Relaxed structures from a DFT study of Ca on Al's site in InAl7N8 (Cm)

They can include metastable forms and reference structures, such as a clean host or a free molecule. Learned potentials proposed many of the starting structures, and made any amorphous part.

A periodic cell (Al27CaIn4N32, charge +1, net moment 2 μB), relaxed in HSE06:
64
Lattice="-5.0701 6.3149 5.4776 5.0701 6.3149 -5.4776 -5.1002 6.3149 -5.4806" pbc="T T T"
Al 0.04 11.046 -8.202
N -0.727 9.506 -7.43
Al -2.59 9.371 -7.273
Ca -2.59 12.583 -7.294
N -0.336 12.637 -7.266
Al -2.63 15.833 -7.341
N -2.994 6.332 -5.486
N -3.161 9.497 -5.455
In 0.02 9.494 -5.482
N 2.116 9.525 -5.492
N -3.161 15.79 -5.464
Al -0.029 6.331 -5.448
N 1.926 6.327 -5.435
Al -5.118 9.476 -5.441
Al -5.106 15.809 -5.446
N -3.115 12.639 -5.075
N -0.682 7.805 -4.509
Al -2.542 7.893 -4.54
N -5.744 8.013 -4.464
Al 2.539 7.955 -4.542
N -5.731 10.942 -4.458
N -0.663 11.177 -4.471
N -5.738 14.353 -4.453
N -5.745 17.28 -4.456
Al -2.528 10.982 -4.406
Al -2.536 14.305 -4.421
N 1.749 4.43 -2.912
Al -0.164 4.719 -2.766
Al -0.039 7.949 -2.769
N 1.811 8.087 -2.839
N -3.119 4.711 -2.748
Al -5.056 7.925 -2.727
N -3.14 7.943 -2.742
Al -5.102 11.04 -2.706
Al -0.012 11.091 -2.714
Al -5.099 14.244 -2.707
N -3.195 14.26 -2.656
N -3.192 11.024 -2.647
N -0.672 6.333 -1.989
N -5.804 9.473 -1.967
N -0.727 12.642 -1.954
N -0.592 3.146 -1.81
Al -2.498 3.178 -1.81
Al -2.648 6.334 -1.842
Al -2.487 9.462 -1.819
N -0.592 9.509 -1.801
Al -7.576 12.63 -1.824
N -5.659 12.646 -1.82
Al -2.609 12.646 -1.812
In 0.005 0.022 -0.007
In -0.114 6.334 -0.006
N -2.972 9.44 -0.013
In -5.076 9.469 -0.029
Al -5.015 6.325 0.053
N -3.072 6.329 0.052
Al -2.505 11.023 0.835
Al -7.624 11.068 0.911
Al -2.518 4.744 0.976
N -5.737 7.791 1.003
Al -2.52 7.909 0.971
N -5.757 11.162 0.957
N -3.171 4.806 2.764
Al -5.093 7.873 2.757
N -3.176 7.859 2.763

A periodic cell (Al27CaIn4N32, charge +1, net moment 2 μB), relaxed in DD-RSH-CAM:
64
Lattice="-5.0701 6.3149 5.4776 5.0701 6.3149 -5.4776 -5.1002 6.3149 -5.4806" pbc="T T T"
Al 0.041 11.045 -8.202
N -0.726 9.505 -7.431
Al -2.586 9.366 -7.272
Ca -2.592 12.587 -7.292
N -0.337 12.637 -7.265
Al -2.629 15.835 -7.345
N -2.993 6.332 -5.486
N -3.159 9.497 -5.456
In 0.018 9.493 -5.481
N 2.116 9.525 -5.492
N -3.159 15.789 -5.464
Al -0.031 6.33 -5.446
N 1.928 6.326 -5.437
Al -5.121 9.478 -5.439
Al -5.106 15.807 -5.444
N -3.117 12.639 -5.069
N -0.683 7.802 -4.507
Al -2.539 7.89 -4.538
N -5.745 8.016 -4.462
Al 2.539 7.959 -4.542
N -5.735 10.94 -4.456
N -0.661 11.179 -4.469
N -5.741 14.355 -4.451
N -5.744 17.279 -4.456
Al -2.522 10.979 -4.404
Al -2.53 14.308 -4.418
N 1.749 4.431 -2.913
Al -0.172 4.717 -2.767
Al -0.037 7.948 -2.771
N 1.81 8.09 -2.841
N -3.119 4.711 -2.748
Al -5.055 7.925 -2.728
N -3.14 7.942 -2.742
Al -5.103 11.038 -2.708
N -3.192 11.024 -2.651
Al -0.012 11.092 -2.715
Al -5.1 14.244 -2.709
N -3.195 14.258 -2.659
N -0.668 6.332 -1.993
N -5.804 9.472 -1.969
N -0.726 12.642 -1.956
N -0.596 3.146 -1.812
Al -2.499 3.176 -1.808
Al -2.647 6.333 -1.843
Al -2.488 9.462 -1.818
N -0.593 9.508 -1.801
Al -7.578 12.63 -1.825
N -5.66 12.645 -1.82
Al -2.606 12.646 -1.814
In 0.003 0.023 -0.006
In -0.131 6.334 -0.003
N -2.971 9.443 -0.013
In -5.078 9.47 -0.028
Al -5.011 6.325 0.054
N -3.068 6.331 0.053
Al -2.5 11.023 0.828
Al -7.623 11.071 0.91
Al -2.517 4.74 0.976
N -5.735 7.789 1.004
Al -2.519 7.915 0.972
N -5.76 11.163 0.959
N -3.171 4.806 2.764
Al -5.093 7.873 2.757
N -3.175 7.861 2.765
